r²SCAN gives polar orthorhombic (Pca21) ZrO2 with Ce on 12.5% of the cation sites ((111) film at -2% biaxial strain, one quasi-random Zr28Ce4O64 cell, uniform polarization reversal with the polar and spacer layers swapping roles) (remark: the same calculation in r2SCAN+rVV10 missed its lab check; real films switch at far lower fields) an intrinsic coercive field from the path's steepest slope (forward) of 4.1 MV/cm and an intrinsic coercive field from the path's steepest slope (backward) of 3.9 MV/cm.

DFT-LDA predicts that Y-doped polar orthorhombic HfO2 (Pca2₁) with Y on 6.25% of cation sites and charge-compensating vacancies on 1.56% of O sites ((111) thin film, in-plane biaxial strain -2%, one Hf30Y2O63 quasirandom supercell, homogeneous ferroelectric switching along the polar/spacer layer-exchange path) (remark: the same calculation in r2SCAN+rVV10 missed its lab check; real films switch at far lower fields) has an intrinsic coercive field from the path's steepest slope (forward) of 11.3 MV/cm and an intrinsic coercive field from the path's steepest slope (backward) of 9.4 MV/cm.

DFT-LDA predicts that polar o-Hf0.5Zr0.5O2 co-doped on the cation sublattice with Mg (6.25%) and Ta (12.5%) (unstressed, one Hf13Zr13Ta4Mg2O64 SQS, uniform polarization inversion, SA-type oxygen displacement across the cation planes, Pbcm structure on the path) (remark: the same calculation in r2SCAN+rVV10 missed its lab check; real films switch at far lower fields) has an intrinsic coercive field from the path's steepest slope (forward) of 16.4 MV/cm and an intrinsic coercive field from the path's steepest slope (backward) of 17.3 MV/cm.

r2SCAN+rVV10 predicts that wurtzite-type GaN with magnesium substituted on 8.33% and silicon on 8.33% of the cation sites ((0001) epitaxial film, biaxial strain of -2%, alloy modelled by one Ga40Mg4Si4N48 SQS, spatially uniform P reversal passing through hexagonal BN-like layers) (remark: this method missed its lab check; real films switch at far lower fields) has an intrinsic coercive field from the path's steepest slope (forward) of 51.2 MV/cm and an intrinsic coercive field from the path's steepest slope (backward) of 51.7 MV/cm.

GGA-PBEsol predicts that Y-doped polar orthorhombic HfO2 (Pca2₁) with Y on 12.5% of cation sites and charge-compensating vacancies on 3.12% of O sites ((111) film, -2% biaxial strain, Hf28Y4O62 SQS cell, homogeneous polarization switching via Pbcm with O crossing the cation planes) (remark: the same calculation in r2SCAN+rVV10 missed its lab check; real films switch at far lower fields) has an intrinsic coercive field from the path's steepest slope (forward) of 19.5 MV/cm and an intrinsic coercive field from the path's steepest slope (backward) of 25.6 MV/cm.

DFT-LDA predicts that wurtzite-type AlN with calcium substituted on 16.7% and zirconium on 16.7% of the cation sites ((0001) epitaxial film, biaxial strain of -1%, alloy modelled by one Al32Ca8Zr8N48 SQS, spatially uniform P reversal passing through hexagonal BN-like layers) (remark: the same calculation in r2SCAN+rVV10 missed its lab check; real films switch at far lower fields) has an intrinsic coercive field from the path's steepest slope (forward) of 28.3 MV/cm and an intrinsic coercive field from the path's steepest slope (backward) of 29.1 MV/cm.

GGA-PBEsol gives polar orthorhombic (Pca21) Hf0.5Zr0.5O2 with Sr on 3.12% of the cation sites and compensating vacancies on 1.56% of the O sites ((111) film at +1% biaxial strain, one quasi-random Zr16Hf15SrO63 cell, uniform polarization reversal with the polar and spacer layers swapping roles) (remark: the same calculation in r2SCAN+rVV10 missed its lab check; real films switch at far lower fields) an intrinsic coercive field from the path's steepest slope (forward) of 10.1 MV/cm and an intrinsic coercive field from the path's steepest slope (backward) of 9.9 MV/cm.

DFT-LDA predicts that HfO2 (polar orthorhombic, Pca2_1) co-doped with La on 3.12% and Y on 3.12% of cation sites, with charge-compensating vacancies on 1.56% of the O sublattice (zero stress, single Hf30LaYO63 SQS, homogeneous polarization switching via the tetragonal phase) (remark: the same calculation in r2SCAN+rVV10 missed its lab check; the tetragonal structure is distorted; real films switch at far lower fields) has an intrinsic coercive field from the path's steepest slope (forward) of 17.4 MV/cm and an intrinsic coercive field from the path's steepest slope (backward) of 12.8 MV/cm.

r2SCAN+rVV10 predicts that Hf0.5Zr0.5O2 (Pca2₁) doped with Sn at 6.25% of the cation sublattice ((001) film, -2% biaxial strain, Hf15Zr15Sn2O64 SQS cell, homogeneous polarization switching via Pbcm with O crossing the cation planes) (remark: this method missed its lab check; real films switch at far lower fields) has an intrinsic coercive field from the path's steepest slope (forward) of 15.1 MV/cm and an intrinsic coercive field from the path's steepest slope (backward) of 15.2 MV/cm.

r2SCAN+rVV10 gives HfO2 (Pca2₁) doped with Ti at 12.5% of the cation sublattice ((001) film, 0% biaxial strain, Hf28Ti4O64 SQS cell, homogeneous polarization switching via Pbcm with O crossing the cation planes) (remark: this method missed its lab check; real films switch at far lower fields) an intrinsic coercive field from the path's steepest slope (forward) of 15.5 MV/cm and an intrinsic coercive field from the path's steepest slope (backward) of 15.5 MV/cm.

r²SCAN gives wurtzite GaN with Mg on 4.17% of the cation sites and Ge on 4.17% of the cation sites (stress-free, one quasi-random Ga44Mg2Ge2N48 cell, uniform polarization reversal through the layered hexagonal structure) (remark: the same calculation in r2SCAN+rVV10 missed its lab check; real films switch at far lower fields) an intrinsic coercive field from the path's steepest slope (forward) of 40.2 MV/cm and an intrinsic coercive field from the path's steepest slope (backward) of 40.4 MV/cm.

GGA-PBEsol predicts that polar o-ZrO2 co-doped on the cation sublattice with Sr (3.12%) and W (3.12%) (stress-free cell, one SQS of composition Zr30SrWO64, uniform +P to -P reversal, polar ↔ spacer layers) (remark: the same calculation in r2SCAN+rVV10 missed its lab check; real films switch at far lower fields) has an intrinsic coercive field from the path's steepest slope (forward) of 8.2 MV/cm and an intrinsic coercive field from the path's steepest slope (backward) of 7.7 MV/cm.

DFT-LDA gives polar o-Hf0.5Zr0.5O2 co-doped on the cation sublattice with Ba (3.12%) and Ta (6.25%) (zero stress, single Zr15Hf14Ta2BaO64 SQS, homogeneous polarization switching via the tetragonal phase) (remark: the same calculation in r2SCAN+rVV10 missed its lab check; real films switch at far lower fields) an intrinsic coercive field from the path's steepest slope (forward) of 12.7 MV/cm and an intrinsic coercive field from the path's steepest slope (backward) of 13.1 MV/cm.